Task: estimate the r²SCAN result for Ca2PdCu3P4 (calcium palladium copper phosphide) (space group P-4m2, No. 115).
Answer: plasma frequency ωp 4.16 eV, root-mean-square Fermi velocity 5.32 ×10⁵ m/s, electrical resistivity times electron MFP 16.9 ×10⁻¹⁶ Ω m², lowest Drude plasma frequency 3.32 eV, max. plasma freq. 4.53 eV and figure of merit ρλ along the optimal transport axis 14.7 ×10⁻¹⁶ Ω m²

Q: What does r²SCAN give for CeMnH5 (space group Cmcm)?
A: The plasma frequency ωp is 0.63 eV, the root-mean-square Fermi velocity is 1.04 ×10⁵ m/s, the electrical resistivity times electron MFP is 138 ×10⁻¹⁶ Ω m², the lowest Drude plasma frequency is 0.37 eV, the max. plasma freq. is 0.82 eV and the figure of merit ρλ along the optimal transport axis is 80.9 ×10⁻¹⁶ Ω m².

Q: What does r²SCAN give for HfMn6Si6 (hafnium manganese silicide) (space group P6/mmm, No. 191)?
A: The plasma frequency ωp is 1.74 eV, the root-mean-square Fermi velocity is 2.68 ×10⁵ m/s, the electrical resistivity times electron MFP is 46.2 ×10⁻¹⁶ Ω m², the lowest Drude plasma frequency is 1.61 eV, the max. plasma freq. is 1.96 eV and the figure of merit ρλ along the optimal transport axis is 40.3 ×10⁻¹⁶ Ω m².

Q: What does r²SCAN give for intermetallic HfTiRu (space group Amm2, No. 38)?
A: The plasma frequency ωp is 3.67 eV, the root-mean-square Fermi velocity is 3.52 ×10⁵ m/s, the electrical resistivity times electron MFP is 14.0 ×10⁻¹⁶ Ω m², the lowest Drude plasma frequency is 3.24 eV, the max. plasma freq. is 4.12 eV and the figure of merit ρλ along the optimal transport axis is 10.7 ×10⁻¹⁶ Ω m².

Task: estimate the r²SCAN result for EuPtAl2Ge (space group I4mm).
Answer: plasma frequency ωp 3.46 eV, root-mean-square Fermi velocity 4.28 ×10⁵ m/s, electrical resistivity times electron MFP 18.8 ×10⁻¹⁶ Ω m², lowest Drude plasma frequency 3.36 eV, max. plasma freq. 3.52 eV and figure of merit ρλ along the optimal transport axis 18.1 ×10⁻¹⁶ Ω m²

Task: estimate the r²SCAN result for intermetallic Sc2TiCu (space group P4/mmm, No. 123).
Answer: plasma frequency ωp 2.92 eV, root-mean-square Fermi velocity 2.47 ×10⁵ m/s, electrical resistivity times electron MFP 15.7 ×10⁻¹⁶ Ω m², lowest Drude plasma frequency 2.40 eV, max. plasma freq. 3.15 eV and figure of merit ρλ along the optimal transport axis 14.9 ×10⁻¹⁶ Ω m²

Task: estimate the r²SCAN result for CNP2Zr4 (space group P-3m1, No. 164).
Answer: plasma frequency ωp 3.65 eV, root-mean-square Fermi velocity 4.57 ×10⁵ m/s, electrical resistivity times electron MFP 17.6 ×10⁻¹⁶ Ω m², lowest Drude plasma frequency 2.32 eV, max. plasma freq. 4.16 eV and figure of merit ρλ along the optimal transport axis 13.9 ×10⁻¹⁶ Ω m²

Task: estimate the r²SCAN result for SrCu4Ga2 (space group I4/mcm).
Answer: plasma frequency ωp 4.92 eV, root-mean-square Fermi velocity 6.14 ×10⁵ m/s, electrical resistivity times electron MFP 13.2 ×10⁻¹⁶ Ω m², lowest Drude plasma frequency 4.39 eV, max. plasma freq. 5.85 eV and figure of merit ρλ along the optimal transport axis 9.14 ×10⁻¹⁶ Ω m²

Task: estimate the r²SCAN result for BaRhO3 (barium rhodate) (space group P6_3/mmc, No. 194).
Answer: plasma frequency ωp 2.27 eV, root-mean-square Fermi velocity 2.44 ×10⁵ m/s, electrical resistivity times electron MFP 28.0 ×10⁻¹⁶ Ω m², lowest Drude plasma frequency 0.70 eV, max. plasma freq. 3.81 eV and figure of merit ρλ along the optimal transport axis 11.1 ×10⁻¹⁶ Ω m²

Q: What does r²SCAN give for intermetallic Ta3Fe4Ga (space group R-3m, No. 166)?
A: The plasma frequency ωp is 1.64 eV, the root-mean-square Fermi velocity is 2.00 ×10⁵ m/s, the electrical resistivity times electron MFP is 39.6 ×10⁻¹⁶ Ω m², the lowest Drude plasma frequency is 1.57 eV, the max. plasma freq. is 1.67 eV and the figure of merit ρλ along the optimal transport axis is 38.6 ×10⁻¹⁶ Ω m².

Q: What does r²SCAN give for YZn2In (space group Pmma)?
A: The plasma frequency ωp is 3.58 eV, the root-mean-square Fermi velocity is 5.33 ×10⁵ m/s, the electrical resistivity times electron MFP is 22.4 ×10⁻¹⁶ Ω m², the lowest Drude plasma frequency is 3.31 eV, the max. plasma freq. is 3.78 eV and the figure of merit ρλ along the optimal transport axis is 20.0 ×10⁻¹⁶ Ω m².

Task: estimate the r²SCAN result for La12GaSi5 (space group Immm).
Answer: plasma frequency ωp 1.52 eV, root-mean-square Fermi velocity 1.85 ×10⁵ m/s, electrical resistivity times electron MFP 43.3 ×10⁻¹⁶ Ω m², lowest Drude plasma frequency 1.37 eV, max. plasma freq. 1.64 eV and figure of merit ρλ along the optimal transport axis 37.7 ×10⁻¹⁶ Ω m²